Simulation summary

InPO4 (space group I41/amd, tetragonal), Cd-on-In substitution, 1 out of 6 | PBEsol (remark: doubtful: the moment doesn't fit the electron count, so bands are partly filled on this k-mesh) | net spin moment of the cell 0.586 μB | largest spin moment on one atom 0.053 μB
RbCl (space group R3m), S substituting for Cl (site 2 of 2), 25% S | PBEsol | net spin moment of the cell 1 μB
Ce2SeF4 (space group R-3m, rhombohedral), Cl-on-F substitution (6-fold site), x_Cl = 25% | r²SCAN | net spin moment of the cell 2 μB | largest spin moment on one atom 0.962 μB
chalcopyrite CdGeP2, vanadium-on-Ge substitution, 1 out of 8 | BEEF-vdW | net spin moment of the cell 0.999 μB | largest spin moment on one atom 0.992 μB
SnSrGeO5 (space group C2/c, monoclinic), Bi-on-Ge substitution, 1 out of 4 | vdW-DF | net spin moment of the cell 0.926 μB | largest spin moment on one atom 0.197 μB
InGa6AsSb6 (space group P1), neutral Ga vacancy (site 3 of 6), 42-atom cell | r²SCAN (remark: doubtful: the moment doesn't fit the electron count, so bands are partly filled on this k-mesh) | net spin moment of the cell 0.778 μB | largest spin moment on one atom 0.146 μB
Ba2UMnO6 (space group Fm-3m), neutral Mn vacancy, 40-atom cell | HLE17 | net spin moment of the cell 13 μB | largest spin moment on one atom 3.795 μB
LiScC2O6 (space group R-3), neutral C vacancy, 30-atom cell | r²SCAN+D3(BJ) | net spin moment of the cell 2 μB | largest spin moment on one atom 0.652 μB
AgBC4N4 (space group P-43m, cubic), Ti-on-Ag substitution, 1 out of 4 | r²SCAN | net spin moment of the cell 3 μB
SnCoCuS4 (space group Imma, orthorhombic), Sb-on-Co substitution, 1 out of 4 | BEEF-vdW (remark: doubtful: the moment doesn't fit the electron count, so bands are partly filled on this k-mesh) | net spin moment of the cell 1.277 μB | largest spin moment on one atom 0.590 μB
triclinic TaBiO4, P-on-O substitution (site 3 of 8), 1 out of 16 | r²SCAN+D3(BJ) | net spin moment of the cell 1 μB | largest spin moment on one atom 0.532 μB
ZrSiO4 (space group I41/amd), W substituting for Si, 1 in 6 | mBJ | net spin moment of the cell 2 μB | largest spin moment on one atom 1.536 μB
CoHgC4N4Se4 (space group P1, triclinic), P-on-N substitution, 1 out of 8 | PBEsol (remark: doubtful: the cell isn't fully relaxed) | net spin moment of the cell 6 μB | largest spin moment on one atom 2.246 μB
Sr5S4Se (space group C2/m), As substituting for S (site 2 of 2), 1 in 12 | LDA | net spin moment of the cell 0.998 μB | largest spin moment on one atom 0.290 μB
LiH2SeI (space group Pmma, orthorhombic), neutral interstitial H, 40 atoms/cell | r²SCAN | net spin moment of the cell 1 μB | largest spin moment on one atom 0.259 μB
beta-NiC2O4, neutral missing Ni atom, 28 atoms/cell | SCAN+rVV10 (remark: not the ground state) | net spin moment of the cell 4 μB | largest spin moment on one atom 1.463 μB
HP-Bi2O3, Si-on-Bi substitution (3-fold site), 1 out of 16 | N12 (remark: doubtful: the moment doesn't fit the electron count, so bands are partly filled on this k-mesh) | net spin moment of the cell 0.778 μB | largest spin moment on one atom 0.057 μB
Ta3S5 (space group P1, triclinic), Cl-on-S substitution (site 10 of 10), x_Cl = 10% | LDA (remark: doubtful) | net spin moment of the cell 0.000 μB | largest spin moment on one atom 0.000 μB
kesterite ZnCu2GeTe4, Zr-on-Zn substitution, 1 out of 4 | TM (remark: doubtful) | net spin moment of the cell 0.372 μB | largest spin moment on one atom 0.191 μB
Cs2SrMnBr6 (space group P-3m1), neutral Li interstitial, 30-atom cell | r²SCAN+rVV10 | net spin moment of the cell 14 μB | largest spin moment on one atom 4.609 μB
Ta2O5 (space group Cmcm), neutral Ta vacancy, 42-atom cell | r²SCAN (remark: doubtful) | net spin moment of the cell 1 μB
AlAgS2 (space group P3m1, trigonal), Sn-on-S substitution (4-fold site), 1 out of 18 | optPBE-vdW (remark: doubtful) | net spin moment of the cell 0.221 μB | largest spin moment on one atom 0.061 μB
ordered Mg0.75Cd0.25O (space group Cmmm, orthorhombic), N-on-O substitution (next to 1 Cd and 5 Mg), 1 out of 16 | r²SCAN | net spin moment of the cell 1 μB | largest spin moment on one atom 0.573 μB
powellite (MoCaO4), H-on-O substitution, 1 out of 16 | PBEsol | net spin moment of the cell 1 μB